Computed values

Rh2CuAl (space group Fm-3m, no. 225) by HSE06 -> formation enthalpy -0.68 eV/atom
Sc2S3 (space group Fddd) by rev-vdW-DF2 (remark: doubtful: it includes the strain energy of another functional's geometry) -> formation enthalpy -2.10 eV/atom [measured: formation enthalpy -1171.5 kJ/mol (298 K)]
CdInAlTe4 (space group I-4, no. 82) by HSE06 -> formation enthalpy -0.55 eV/atom
NaLuPo2 (space group R-3m, no. 166) by PET-MAD-S 1.6 (machine-learned potential) -> formation enthalpy -1.20 eV/atom
Na2TaBiO6 (space group R3, no. 146) by RPA@r²SCAN -> formation enthalpy -2.03 eV/atom
RbTlS5 (space group Cm, no. 8) by MACE-MPA-0 (machine-learned potential) (remark: doubtful: it relaxed to a cell whose proportions differ from the given one's by over 8%) -> formation enthalpy -0.37 eV/atom
MgAg2SiS4 (space group Pmn21, no. 31) by PBEsol -> formation enthalpy -0.67 eV/atom
Ag2In2Zr2TeSe5 (space group Pm, no. 6) by PBEsol -> formation enthalpy -0.70 eV/atom
KAlS2 (space group I-42d, no. 122) by PET-OMAD-S+D3(BJ) (machine-learned potential) -> formation enthalpy -1.37 eV/atom
Zr6CO5 (space group P4/mmm) by r²SCAN+rVV10 -> formation enthalpy -2.44 eV/atom
Sc4Ag4Al3In (space group Imm2, no. 44) by r2SCAN -> formation enthalpy -0.40 eV/atom
ZrTi2Pd (space group P4/mmm, no. 123) by RPA@r²SCAN -> formation enthalpy -0.29 eV/atom
Hf2NbSe2Te4 (space group P3m1, no. 156) by r²SCAN+D3(BJ)-ATM -> formation enthalpy -0.99 eV/atom
LaPdIn2 (space group Cmcm, no. 63) by SOGGA -> formation enthalpy -0.70 eV/atom
AgGeSiP3 (space group Cm, no. 8) by LDA (remark: doubtful: it includes the strain energy of another functional's geometry) -> formation enthalpy -0.06 eV/atom
BaMg4Ge3 (space group P4/mmm, no. 123) by PBEsol -> formation enthalpy -0.44 eV/atom